DFT results

## OsGa (Pm$\bar{3}$m)
DFT-HSE06 results
D(E) averaged from about 0.2 eV below to about 0.2 eV above E$_{F}$: 0.618 states/eV per atom
mean carrier speed at the Fermi energy: 7.216 10⁵ m/s

## Al3P2Sb (I-4m2)
PBEsol+D3 results
calculated minimum vertical band gap: 1.133 eV